Calculated properties

Formula, Symmetry, Case, Method, Remark, Result
bond scission of adsorbed CH₃C(CH₃)OH that gives CH₃C(CH₃)O* and H* on tungsten (110), -, -, RPBE//rev-vdW-DF2, -, activation energy from the adsorbed reactant 0.62 eV
OH-terminated amorphous SiO₂ (4.1 OH nm⁻²), -, "C atom (in C6H16HfN2; bonded to 3 H and N; one of 2 alike) of the adsorbed product of the step O-H* + O-Hf(NEtMe)3* → (O)2Hf(NEtMe)2* + HNEtMe (earlier: Hf(NEtMe)4 binds at O-H and loses NEtMe as HNEtMe), coverage 0.69 × 10¹⁴ cm⁻²", PBEsol ΔSCF on r2SCAN+rVV10 geometries, "not checked against measurements; one small patch, and a learned potential made the glass; the surface is metastable, as it has a lower form; the product may have lower forms", C 1s binding energy shift vs. C bound to 3 H and N in gaseous TEMAH 0.18 eV
N at a subsurface interstitial site of Al(111), -, "N areal density 2.0 nm⁻², energetically preferred site in the top 2.15 Å of the solid", rev-vdW-DF2, -, N z-coordinate relative to the top atoms of the clean slab (positive towards vacuum) -1.67 angstrom; r(N–nearest Al) 1.89 angstrom; Bader charge of the nitrogen atom -2.38 e
WSi₂, I4/mmm, "Bᵢ defect, B₂H₆ and H₂ partial pressures of 1 bar each, compound formation neglected", RPBE on rescaled r2SCAN geometries, not checked against measurements, log10 of the boron solubility (atoms per host atom) at 100 °C -31.2; log10 of the boron solubility (atoms per host atom) at 400 °C -15.1; log10 of the boron solubility (atoms per host atom) at 800 °C -7.6
unsupported 6-cation-layer (001) slab cleaved from ferroelectric o-HfO₂ (Pca21), -, "polar direction [001], 1×2 periodicity, 2 each of OH⁻/H⁺ adsorbed on the positive/negative surface, 1 Hf-site Ca and 1 V_O, all per 52 Å² cell, dopants in the film's center", r2SCAN on r2SCAN+rVV10 geometries, not checked against measurements; sensitive to the arrangement of H; its sign can depend on which middle layer the dopants took, E_vac offset change vs. undoped film (P+ face minus P− face) -1.44 eV
tetragonal (P42/nmc) HfO2 with Cd on 3.12% of the cation sites and compensating vacancies on 1.56% of the O sites, -, "stress-free, one quasi-random Hf31CdO63 cell", DFT (r2SCAN), not checked against measurements; the tetragonal cell has distorted in this method, "short lattice constant of the pseudocubic cell 5.074 angstrom; pseudocubic lattice parameter bpc, with apc ≤ bpc ≤ cpc 5.083 angstrom; longest pseudocubic lattice parameter 5.209 angstrom"
interstitial carbon in the asymmetric (2 3̄ 5)/(1̄ 0 1̄) boundary with 104° misorientation in MnP-structured NiSi, -, "147 sites prescreened with a machine-learned potential, this one at rank 2 from the most stable, 0.79 solute atoms per square nanometre", DFT (r2SCAN), may depend on the cell's size, minimum C–Si separation 1.84 angstrom; QTAIM (Bader) atomic charge of the C solute -2.28 e; C solute Voronoi volume 8.9 Å³
aqueous cleavage of the Si-Cl bond of Si(OSiH3)3-Cl (a cluster model of SiO2 with leftover Cl) by water (helped by HF), -, "associative attack at 1 molar etchant, with 3 more water molecules included explicitly", ωB97M-V/SMD//B3LYP-D4, this method missed its lab check, "Gibbs free energy of the reactant complex relative to the separated reactants at 25 °C 34.8 kJ mol⁻¹; ΔG‡(TS1) vs. separated reactants (Si–O formation, 25 °C) 54.1 kJ mol⁻¹; ΔG(INT) vs. separated reactants (adduct, 25 °C) 49.1 kJ mol⁻¹; ΔG of the product complex vs. separated reactants (25 °C) 1.1 kJ mol⁻¹"
SbCl₃(OH₂)⁺ → H₂O⁺ + SbCl₃ (gas phase), -, -, ωB97M-V//ωB97X-D3(BJ), not checked against measurements, D(0 K) 3.13 eV
amorphous indium gallium oxide with an atomic In:Ga ratio of 3:1, -, "In atom (with a share of the trapped electrons; neighbours O at 2.20, 2.24 and 2.30 Å; nearest metal In at 2.89 Å; 1.87 Å from the defect) at an O vacancy (charge 0; the missing O was bonded to 4 In; nearest metals In at 1.9 Å, In at 2.1 Å, In at 2.3 Å, In at 3.0 Å and Ga at 3.2 Å)", HSE06 on r2SCAN geometries, "such values missed their lab check, which had only other elements; a learned potential made the glass; it may ionize in a larger cell", ¹¹⁵In NMR quadrupolar coupling parameter C_Q -373 MHz; EFG tensor asymmetry 0.34
"dissociative attachment of a free electron to SiF₂(NH₂)₂ (gas phase, products SiF(NH₂)₂⁻ and F)", -, -, CCSD(T)//ωB97X-D3(BJ), not checked against measurements, reaction threshold energy from thermochemistry at 0 K 5.97 eV
InGaZnO₄ with an amorphous structure, -, "O atom (neighbours Ga at 1.95 Å (which has 3 O), Ga at 1.96 Å (5 O), In at 2.06 Å (4 O); 2.37 Å from the defect) at an O vacancy (charge 0; the missing O was bonded to 2 In, 1 Ga and 1 Zn; nearest metals Ga at 1.4 Å, In at 2.0 Å, Zn at 2.5 Å, In at 2.7 Å and Zn at 3.2 Å), broadened by 1 eV, energy scale aligned to the experimental peak of ZnO", r2SCAN with half a core hole, not checked against measurements; a learned potential made the glass, "O K-edge XANES peak height (absolute cross section, peak 1 of 3) 0.87 Mb; σ_peak (O K-edge, 2nd of 3 peaks) 1.11 Mb; oxygen K-edge X-ray absorption cross section at peak 3 of 3 0.68 Mb"
Si, -, "Zn_Si-C_Si complex, charge 0, spin 1, about C3v symmetry, nucleus: Si with 4 Si at 2.35 to 2.37 Å, 3.86 Å from the atom with the most spin, mean of 6 alike", PBEsol on HSE06 geometries, the isotropic part lacks core polarization, ²⁹Si isotropic hyperfine coupling constant -6.03 MHz; ²⁹Si dipolar hyperfine coupling T (A∥ = a_iso + 2T) -2.09 MHz
a shorted capacitor of polar (Pca21) Hf0.5Zr0.5O2 (001) between Ti-ended TiN(111) electrodes, -, "8 cation planes thick, ordered alloy, rock-salt TiN strained to fit the film, abrupt single-domain model, polarization counted from cubic fluorite, with 1 O removed for each outermost cation at its top interface, polarized away from the top interface", r2SCAN+rVV10, the same calculation in HSE06 missed its lab check; the film became distorted at an interface, n-type Schottky barrier with polarisation pointing away from the interface 1.09 eV; electron barrier Φe at the interface with positive bound polarization charge 0.52 eV; depth of the valence-band maximum below the electrode Fermi level (P away from the interface) 3.48 eV; hole barrier Φh at the interface with positive bound polarization charge 4.06 eV
TiCl4 adsorbed on bare Ni(111), -, "coverage 1.20 per nm², reacted: split into TiCl3 (on Ni) and Cl (on Ni), 1 Ti-Cl bond opened", rev-vdW-DF2, the same calculation in r2SCAN+rVV10 missed its lab check; other products may be lower, E_ads for reactive adsorption from the gas phase (negative if exothermic) -2.14 eV
*CH₃NCCH₂ + *O → *CH₃NCCH + *OH on Ru(101̄1), -, -, harmonic transition-state theory on RPBE//rev-vdW-DF2, -, "log10(kf/s⁻¹) at 200 °C, per site at unit coverages -2.0; log10(kf/s⁻¹) at 300 °C, per site at unit coverages 0.7; log10(kf/s⁻¹) at 400 °C, per site at unit coverages 2.5; log10 of the reverse rate constant in s⁻¹ at 300 °C, per site at unit coverages 3.0"
the reaction Sc(C2H5)I2* → Sc(C2H4)I2* + H* on Al/Sc-terminated Al3Sc(111), -, -, rev-vdW-DF2, this method puts whole depositions too far uphill, reaction energy for separately adsorbed reactants and products 0.09 eV
molybdenum cluster (n = 4) on a bare TiN(100) substrate, -, most stable 3D or vertical isomer, r2SCAN+rVV10, -, shortest intracluster Mo–Mo distance 2.36 angstrom; d_min(N_surf) 2.00 angstrom; net Bader charge of the cluster 0.20 e; net Hirshfeld spin moment of the cluster 1.3 Bohr magnetons; adhesion energy relative to the free cluster frozen in its supported geometry (positive = bound) 6.52 eV
TiAl3-type Ga₃Nb, -, DFT-r2SCAN optimised crystal structure, PBEsol + Boltzmann transport with a constant relaxation time, the same calculation in r2SCAN missed its lab check on Hall coefficients for a constant mean free path, "ordinary RH (B ∥ a, B → 0, 295 K) -22.5 ×10⁻¹⁰ m³/C; ordinary part of the weak-field Hall coefficient at 295 K for H//c (RH < 0 if electron-like) 37.3 ×10⁻¹⁰ m³/C; 295 K ordinary Hall coeff. (low field, avg. over directions, − for electrons, + for holes) -2.56 ×10⁻¹⁰ m³/C"
monoclinic HfO₂(1̄11) with hydroxyl coverages of 2.3 OH/nm² (terminal) and 2.3 OH/nm² (bridging), -, "reaction O-H* + MoO2Cl2 → O-MoO2Cl* + HCl (first ligand exchange), surface supercell of 1.31 nm²", r2SCAN+rVV10, not checked against measurements, "binding energy before reaction (negative if bound) -2.34 eV; reaction energy from separated reactants to separated products -1.48 eV; ΔE_rxn from the separated reactants to the separated products, at the most favourable site found -1.88 eV; energy of the adsorbed products relative to the separated reactants, before desorption -2.09 eV; desorption energy of the gas-phase product 0.61 eV"
4H-SiC, P63mc, "Ge on Si's site next to a vacancy of C, 4H polytype, charge -1, spin 1/2, on the hexagonal site of C and the hexagonal site of Si, about C1 symmetry, nucleus: Ge with 3 C at 1.99 to 2.02 Å, part of the defect, 2.97 Å from the atom with the most spin", DD-PBE0 on HSE06 geometries, -, ⁷³Ge NQCC (eQV_zz/h) 41.2 MHz; net unpaired spin inside the atomic Voronoi polyhedron 0.083 electrons
gaseous OsI3⁺, -, "triplet, cation of: osmium triiodide", B2GP-PLYP-D3(BJ)//ωB97X-D3(BJ), -, electronic energy of the S = 2 state relative to the S = 1 state 0.37 eV
a-InGaZnO (In:Ga:Zn = 5:1:6), -, "Zn atom (bonded to 4 O at 1.89 to 2.12 Å), defect-free quenched configuration #3", r2SCAN with semicore states, such values missed their lab check; a learned potential made the glass, electric quadrupole interaction constant C_Q(⁶⁷Zn) 27.2 MHz
gas-phase reaction SnCl3(O2CH) → SnCl3 + O2CH, -, -, PBE0-D3(BJ), -, "shortest Sn-O bond to the ligand that leaves, measured in the reactant before dissociation 2.105 angstrom; largest Sn-O separation between the centre and the leaving ligand in the reactant 2.305 angstrom; total Wiberg-Mayer bond index to the leaving ligand 0.71; net charge on the dissociating ligand in the undissociated reactant from Bader analysis -0.61 e; electronic dissociation energy to unrelaxed fragments 360 kJ mol⁻¹"